DFT results

According to r2SCANh, ZnBeGe₂N₄ [#38] has a total magnetic moment per atom of 0.00 μB per atom.
At the r2SCAN+rVV10 level, TlAgTe [#62] shows a total magnetic moment per atom of 0.00 μB per atom.
At the DFT-HSE06 level, Sr₃Tb₂Si₃O₁₂ [#230] (remark: 4f moments left out) shows a total magnetic moment per atom of 0.00 μB per atom.
According to DFT-r2SCAN, Cs₂AgBiI₆ [#87] has a total magnetic moment per atom of 0.00 μB per atom.
At the r2SCAN+rVV10 level, RbNi₂P₂ [#139] shows a total magnetic moment per atom of 0.00 μB per atom.
At the r2SCAN+U level, ZnMnF₄ [#13] shows a total magnetic moment per atom of 0.00 μB per atom.
According to DFT-r2SCAN, ZrTi₃Ni₁₂ [#194] has a total magnetic moment per atom of 0.00 μB per atom.
At the DFT-PBE level, HoIrSi [#62] (remark: 4f moments left out) shows a total magnetic moment per atom of 0.00 μB per atom.
According to DFT-PBE, perovskite YFeO₃ has a total magnetic moment per atom of 0.00 μB per atom.
According to r2SCAN+rVV10, HfTi2N3I3 [Pmmn] has a total magnetic moment per atom of 0.00 μB per atom.
According to r2SCANh, Ba₂YBiO₆ [#148] has a total magnetic moment per atom of 0.00 μB per atom.
According to DFT-r2SCAN, Cu₃GaTiSe₄ [#215] has a total magnetic moment per atom of 0.00 μB per atom.
At the rev-vdW-DF2 level, OsSb₂ [#58] shows a total magnetic moment per atom of 0.00 μB per atom.
At the HSEsol level, CsAcPo₂ [#160] shows a total magnetic moment per atom of 0.00 μB per atom.
At the DFT-PBE level, CaSO4 [I-42m] shows a total magnetic moment per atom of 0.00 μB per atom.
According to r2SCAN+rVV10, B₂C₁₃N₂ [#7] has a total magnetic moment per atom of 0.00 μB per atom.
At the DFT-PBE level, Sc₂Hf₅O₁₃ [#8] shows a total magnetic moment per atom of 0.00 μB per atom.
At the DFT-PBE level, Ba₂IrCuGe₂ [#4] shows a total magnetic moment per atom of 0.00 μB per atom.
According to r2SCAN+U, Ba4YMn3O12 [R-3m] (remark: the magnetic order is undecided) has a total magnetic moment per atom of 0.00 μB per atom.
According to DFT-r2SCAN, BaZnSb₂ [#139] has a total magnetic moment per atom of 0.00 μB per atom.
According to DFT-r2SCAN, Gd₃Mg [#139] has a total magnetic moment per atom of 6.22 μB per atom.
At the DFT-r2SCAN level, Li₃Mn₂SnAs [#74] shows a total magnetic moment per atom of 0.00 μB per atom.
At the r2SCAN+rVV10 level, Li₃BaCuSe₃ [#67] shows a total magnetic moment per atom of 0.00 μB per atom.
According to DFT-r2SCAN, Rb₂KAu₇ [#65] has a total magnetic moment per atom of 0.00 μB per atom.